DFT results

- cubic VC (Fm3̄m, #225), [100] tensile deformation with full transverse and shear relaxation: r2SCAN meta-GGA (remark: past the first instability in r2SCAN) interatomic distance of the most elongated V-C neighbor pair at 5% strain in tension 2.176 Å, interatomic distance of the most elongated V-C neighbor pair at 7.5% strain in tension 2.228 Å, interatomic distance of the most elongated V-C neighbor pair at 10% strain in tension 2.280 Å, interatomic distance of the most elongated V-C neighbor pair at 12.5% strain in tension 2.331 Å, interatomic distance of the most elongated V-C neighbor pair at 15% strain in tension 2.383 Å, interatomic distance of the most elongated V-C neighbor pair at 17.5% strain in tension 2.435 Å